First-principles data

## amorphous Ga-Zn oxide (Ga:Zn = 1:2), O atom (bonded to 1 Ga and 3 Zn; 2.61 Å from the defect) at interstitial H (charge -1; as a hydroxyl; nearest metals Zn at 2.2 Å, Zn at 2.4 Å, Zn at 2.4 Å, Zn at 2.4 Å and Zn at 2.7 Å)
LAK on r²SCAN geometries results
remark: such values missed their lab check; a learned potential made the glass; metals trap two of the electrons, and in HSE06 such forms are almost never as stable as charge +1; includes a lasting rearrangement of the glass
quadrupole coupling C_Q of ¹⁷O: 2.58 MHz

## amorphous Ga-Zn oxide (Ga:Zn = 2:1), Ga atom (bonded to 4 O; 3.66 Å from the defect) at an O vacancy (charge 0; the missing O was bonded to 2 Ga and 1 Zn; nearest metals Ga at 1.4 Å, Ga at 1.5 Å, Zn at 2.1 Å, Zn at 3.1 Å and Ga at 3.1 Å)
LAK on r²SCAN geometries results
remark: such values missed their lab check; a learned potential made the glass
quadrupole coupling C_Q of ⁷¹Ga: -13.0 MHz